Simulation summary

At the B3LYP-D4/C-PCM level, the third transition state in the aqueous cleavage of the Ti-N bond of Ti(OH)3-NHTi(OH)3 (a cluster model of the oxidised surface of a nitride of Ti) by Cl⁻ (3 further explicit waters, etchant at 1 mol/L, a path on which the metal first binds the new group; at this point: Ti-N breaks) shows an interatomic distance r(Ti-N) for the bond to the departing group of 3.023 Å and a magnitude of the imaginary frequency ν‡ of 102 1/cm.
According to PBE0-D3(BJ), gaseous Ti(NMe2)3(OCH2CF3) has a d_Ti-N (central atom-ligand bond) of 1.883 Å, a d_Ti-O (central atom-ligand bond) of 1.841 Å, an intrinsic atomic orbital charge on the central Ti of 1.35 e and a net atomic charge of the central titanium atom by Bader partitioning of 2.15 e.
At the B3LYP-D4/C-PCM level, the first transition state in the aqueous cleavage of the Ti-N bond of Ti(OOH)(OH)2-NHTi(OH)3 (a cluster model of titanium nitride in peroxide) by HF with H3O⁺ (3 further explicit waters, etchant at 1 mol/L, its parts already together, a path on which the metal first binds the new group; at this point: Ti-F forms and H transfer) shows an interatomic distance r(Ti-N) for the bond to the departing group of 2.114 Å, a magnitude of the imaginary frequency ν‡ of 125 1/cm, a forming Ti–F bond distance of 2.499 Å and a forming bond–leaving group bond angle of 77 deg.
At the B3LYP-D4/C-PCM level, the transition state in the aqueous cleavage of the Ti-N bond of Ti(NH2)3-NHTi(NH2)3 (a cluster model of a nitrogen-rich nitride of Ti) by HCl (3 further explicit waters, etchant at 1 mol/L, its parts already together, direct path with no adduct; at this point: Ti-Cl forms and Ti-N breaks) shows an interatomic distance r(Ti-N) for the bond to the departing group of 3.258 Å and a magnitude of the imaginary frequency ν‡ of 74 1/cm.
According to B3LYP-D4/C-PCM, the second intermediate in the aqueous cleavage of the Ti-N bond of Ti(OH)3-NHTi(OH)3 (a cluster model of the oxidised surface of a nitride of Ti) by HO2⁻ (keeping its O-O bond) (3 further explicit waters, etchant at 1 mol/L, a path on which the metal first binds the new group; at this point: with the bond whole and a new group other than water on the metal) has an interatomic distance r(Ti-N) for the bond to the departing group of 2.144 Å.
At the ωB97X-D3(BJ) level, the transition state of the gas-phase silylation Ti(N(CH3)2)2Cl2 + SiH4 → Ti(N(CH3)2)(SiH3)Cl2 + HN(CH3)2 (singlet path) shows a Ti-N distance (breaking bond) of 1.98 Å, a MBO(Ti–N) for the breaking bond of 0.70, a H-Si distance (breaking bond) of 1.80 Å, a MBO(H–Si) for the breaking bond of 0.42, a forming Ti–Si bond length of 2.83 Å and a MBO(Ti···Si) for the bond being formed of 0.51.
At the B3LYP-D4/C-PCM level, the first transition state in the aqueous cleavage of the Ti-N bond of Ti(OH)3-NHTi(OH)3 (a cluster model of the oxidised surface of a nitride of Ti) by HF with H3O⁺ (3 further explicit waters, etchant at 1 mol/L, its parts already together, a path on which the metal first binds the new group; at this point: Ti-F forms) shows an interatomic distance r(Ti-N) for the bond to the departing group of 2.047 Å, a magnitude of the imaginary frequency ν‡ of 123 1/cm, a forming Ti–F bond distance of 2.843 Å and a forming bond–leaving group bond angle of 74 deg.